## wurtzite InN [P63mc], +1.2% uniaxial strain along [11-20]
DFT (PBEsol) results
mean lateral strain ε$_{lat}$: -0.390 %

## carborundum [#156], ε_[1-100] = +2%, uniaxial
DFT (PBEsol) results
mean lateral strain ε$_{lat}$: -0.266 %

## ordered In$_{0.5}$Al$_{0.5}$P [#115], ε_[110] = +1.6%, uniaxial
DFT (PBEsol) results
mean lateral strain ε$_{lat}$: -0.554 %

## calcium carbodiimide [#166], ε_[0001] = +4.5%, uniaxial
DFT (PBEsol) results
mean lateral strain ε$_{lat}$: -1.647 %